First-principles data

## rhombohedral LiInPb₂O₆ (#146), mercury-on-indium substitution, substituted fraction x = 1/4
r2SCAN+rVV10 results
net spin magnetic moment per cell: 1 μ_B
maximum atom-resolved spin moment: 0.174 μ_B

## monoclinic InHf₅N₄ (#12)
r²SCAN results
average distance between Hf and its 3 nearest neighbours: 2.262 angstrom

## Ba3Pd2Cu2 (C2/m), (010) surface, 8.7 Å film
PET-OMat-S (machine-learned potential) results
surface energy: 0.52 J m⁻²

## CePtBi (F-43m), (110) surface, 9.6 Å film
MS1 results
magnetization M: 0.33 Bohr magnetons per atom

## Y2Co3RhB4C2 (C222)
PBEsol results
density of states N(E) averaged over approximately E_F ± 0.4 eV: 0.692 states/eV per atom
enthalpy of mixing ΔH_mix from the I4/mmm end members YRh₂B₂C and YCo₂B₂C: 5.176 meV atom⁻¹

## W2MoGe2Si4 (I4mm)
PBEsol results
heat of formation: -0.35 eV per atom

## trigonal Sn₂GeSi₅ (#156)
HISS results
computed max. energy gap near E_F: 0.433 eV
computed gap between the highest occupied and lowest unoccupied levels: 0.433 eV

## tetragonal VCr₂Mn (#139), cobalt-on-manganese substitution, substituted fraction x = 1/8
r²SCAN results
remark: doubtful: the cells may be in different spin or electronic states, so their differences needn't come from the stated change
substitution energy E_sub: -5.94 eV